Calculated properties

* Tl₃Mn₂VF₉ (P-3m1, #164): r²SCAN+U depth of the other spin channel's band edge below the valence band maximum 2.15 eV, energy separation between the spin-up and spin-down conduction band minima 0.06 eV
* Ba2Cu3O4F2 (I4/mmm): r²SCAN+U depth of the other spin channel's band edge below the valence band maximum 0.76 eV, energy separation between the spin-up and spin-down conduction band minima 0.02 eV
* CrTiIrO₆ (P4₂nm, #102): r²SCAN+U depth of the other spin channel's band edge below the valence band maximum 0.08 eV, energy separation between the spin-up and spin-down conduction band minima 1.55 eV
* Ca₂MnCrO₆ (P-1, #2): r²SCAN+U depth of the other spin channel's band edge below the valence band maximum 0.75 eV, energy separation between the spin-up and spin-down conduction band minima 0.63 eV
* lutetium manganite (Pnma, #62): r²SCAN+U depth of the other spin channel's band edge below the valence band maximum 1.75 eV, energy separation between the spin-up and spin-down conduction band minima 1.94 eV
* NaCa3MgFeSi4O14 (P1): r²SCAN+U depth of the other spin channel's band edge below the valence band maximum 0.15 eV, energy separation between the spin-up and spin-down conduction band minima 1.74 eV
* Cs2Pd4U6S17 (P4/mnc): DFT-r2SCAN depth of the other spin channel's band edge below the valence band maximum 0.85 eV, energy separation between the spin-up and spin-down conduction band minima 0.39 eV
* GeTa3(PO4)6 (R3): DFT-r2SCAN depth of the other spin channel's band edge below the valence band maximum 4.35 eV, energy separation between the spin-up and spin-down conduction band minima 0.14 eV
* TlNpGeSe₃ (P2₁/m, #11): r²SCAN+rVV10 depth of the other spin channel's band edge below the valence band maximum 0.93 eV, energy separation between the spin-up and spin-down conduction band minima 0.05 eV
* MgCrF₆ (R-3, #148): r²SCAN+U depth of the other spin channel's band edge below the valence band maximum 1.57 eV, energy separation between the spin-up and spin-down conduction band minima 1.59 eV
* RbSrUBr₆ (P-31c, #163): r²SCAN+U depth of the other spin channel's band edge below the valence band maximum 2.54 eV, energy separation between the spin-up and spin-down conduction band minima 0.36 eV
* Zn₂V₃O₈ (P6₃mc, #186): r²SCAN+U depth of the other spin channel's band edge below the valence band maximum 1.21 eV, energy separation between the spin-up and spin-down conduction band minima 0.60 eV
* K₂LiVF₆ (Fm-3m, #225): r²SCAN+U depth of the other spin channel's band edge below the valence band maximum 3.34 eV, energy separation between the spin-up and spin-down conduction band minima 1.24 eV
* NH4CuPO4·H2O (P21/c): r²SCAN+U+rVV10 depth of the other spin channel's band edge below the valence band maximum 0.06 eV, energy separation between the spin-up and spin-down conduction band minima 0.07 eV
* LiEuP₃O₉ (P-1, #2): DFT-r2SCAN depth of the other spin channel's band edge below the valence band maximum 5.52 eV, energy separation between the spin-up and spin-down conduction band minima 0.14 eV
* Ca₂Y₃Si₃O₁₃ (P6₃/m, #176): DFT-r2SCAN depth of the other spin channel's band edge below the valence band maximum 0.06 eV, energy separation between the spin-up and spin-down conduction band minima 5.53 eV